Formula; Symmetry; Case; Theory; Result
rhombohedral SrBaSeTe; R3m; -; DFT-HSE06; theoretical direct band gap 2.997 eV
orthorhombic NiRh₆V₅; Immm; -1% [100] uniaxial strain; PET-MAD-S 1.6 (machine-learned potential); cell volume per atom 13.2 Å³/atom
orthorhombic Al₄ScN₅; Immm; -; MGGAC; "hole effective mass mh* harmonically averaged over directions 0.518 m0; 50th-percentile optical transition energy 9.719 eV"
rhombohedral SnMg₄Se₅; R-3m; shear strain of +2.25% between the [0001] and [11-20] directions; DFT-r2SCAN; "mean NN distance 2.745 Å; shortest Sn–neighbor distance in the first coordination shell 2.961 Å; longest center-to-vertex distance in the Sn coordination polyhedron 3.007 Å"